{"compound": "AlIn7P2Sb6", "space_group": "#6", "system": "hafnium on the indium site (Hf_In) (site 3 of 7), 1 in 14", "method": "DFT (r2SCAN)", "a [Å]": 8.960, "lattice constant b [Å]": 4.515, "lattice constant c [Å]": 12.66, "average distance from the impurity site to the 4 nearest atoms [Å]": 2.736, "atomic volume change ΔΩ/Ω_0 [%]": 0.223}
{"compound": "Al3Fe4Ge", "space_group": "#123", "system": "lead on the aluminum site (Pb_Al) (site 2 of 2), 1 in 12", "method": "DFT (PBEsol)", "a [Å]": 2.866, "lattice constant c [Å]": 11.46, "average distance from the impurity site to the 8 nearest atoms [Å]": 2.580, "atomic volume change ΔΩ/Ω_0 [%]": 2.545}
{"compound": "ZnCoSb", "space_group": "#216", "method": "DFT (r2SCAN)", "a [Å]": 5.846}
{"compound": "TiSi2-type Al2Ru", "system": "phosphorus on the ruthenium site (P_Ru), 1 in 8", "method": "DFT (r2SCAN)", "a [Å]": 4.661, "lattice constant b [Å]": 8.030, "lattice constant c [Å]": 8.960, "average distance from the impurity site to the 10 nearest atoms [Å]": 2.667, "atomic volume change ΔΩ/Ω_0 [%]": 1.666}